| Formula | Case | Theory | Remark | Result |
|---|---|---|---|---|
| ferroelectric orthorhombic HfO2 | Y-on-Hf substitution, charge 0, spin 1/2, about C1 symmetry, nucleus: O with 3 Hf at 2.13 to 2.25 Å and 1 O at 2.34 Å, with the most spin | PBEsol on HSE06 geometries | a lower, rearranged state exists; the defect's images may have set the spin's place; the electron may be partly the host's own | isotropic ¹⁷O hyperfine coupling a -27.6 MHz; axial ¹⁷O hyperfine coupling b (A∥ = a + 2b) -67.1 MHz; quadrupole coupling eQVzz/h of ¹⁷O -5.95 MHz; net spin on the atom (in its Voronoi cell) 0.436 electrons |
| a 4-atom Sb cluster on TiN(111), with a full layer of F in the places of the next N | lowest heaped or upright form | r2SCAN+rVV10 | an idealized termination | shortest Sb-Sb distance within the cluster 2.82 Å; shortest distance to a surface F atom 3.63 Å; net Bader charge on the cluster 0.08 e; net Hirshfeld spin moment on the cluster 0.0 μB; adhesion energy against the free cluster frozen in this shape (positive if bound) 0.48 eV |